- tantalum vanadium cobalt carbide (Ta2V4Co3C3) (space group No. 15): r²SCAN formation energy -0.41 eV per atom
- Rh2TiGa intermetallic (space group No. 139): r²SCAN formation energy -0.95 eV per atom